formula  symmetry  theory  result
Sc<sub>2</sub>(SeO<sub>3</sub>)<sub>2</sub>(SeO<sub>4</sub>)  P2<sub>1</sub>/c, #14  r2SCAN+rVV10  bulk modulus 51 GPa
LiMnIrH6  F-43m  DFT (r2SCAN)  cell volume per atom 8 A^3/atom